DFT results

formula	case	theory	remark	common logarithm of the net per-site reaction rate in s⁻¹ at 150 °C, competition from other reactions ignored	common logarithm of the net per-site reaction rate in s⁻¹ at 250 °C, competition from other reactions ignored	common logarithm of the net per-site reaction rate in s⁻¹ at 350 °C, competition from other reactions ignored
bare Cu(100)	reaction [C4H9S]* + Ru(tmm)(CO)3 → [C4H9S]Ru(tmm)(CO)2* + CO (Ru(tmm)(CO)3 = tricarbonyl(trimethylenemethane)ruthenium) at a full inhibitor layer of butanethiol (bound by BuSH → C4H9S* + ½ H2; 5.9 per nm²), 1.01 nm² cell, gas at 10 Pa	transition-state theory on rev-vdW-DF2//r2SCAN+rVV10	not checked against measurements; from a constrained structure, not a true saddle; the final products' energy is unknown; with estimated vibrations	-75.6	-61.3	-51.6